* V2O5 (Pmm2): PBEsol mean density of states in a window of roughly ±0.4 eV centred on EF 0.157 states/eV per atom
* Zr₄CN₃ (Pmmm, #47), pressure: 3 GPa: PBE theoretical VBM–CBM gap 0.00 eV